Simulation summary

crystal, symmetry, system, method, remark, "binding energy (of the most stable configuration found, positive if they attract) [eV]"
Ru (elemental ruthenium), "P6_3/mmc, #194", "interstitial B paired with interstitial C, 96-atom host supercell", RPBE on rescaled r2SCAN geometries, not checked against measurements; may not be converged with the cell's size, 0.050